PBEsol ΔSCF on r2SCAN+rVV10 geometries run on Si(111) with a full monolayer of CH3 in on-top sites, B atom (in BF2; bonded to 2 F, and to C of the surface) of reacted BF3 (split into CH3BF2 (with CH3 from the slab, with no bond to the surface) and F (on Si)), coverage 0.87 per nm² (remark: not checked against measurements; other products may be lower; less sure, as electrons probably drifted into a level that the hole pulls down) finished: core-level B 1s binding-energy shift (relative to B bonded to 3 F in gaseous BF3) = -4.42 eV